initially adsorbate-free CoSi2(111) with an outermost Si-Co-Si trilayer, bearing 0.9 adsorbed O atoms per nm², surface area of 1.10 nm² per cell by r2SCAN+rVV10 (remark: from a provisional projection) => pre-modification mean ICOHP of the back bonds to Co that survive, at surface Si that becomes bonded to 1 added O -2.43 eV, mean ICOHP per intact Si–Co back bond in the modified surface, surface Si carrying 1 added O -2.08 eV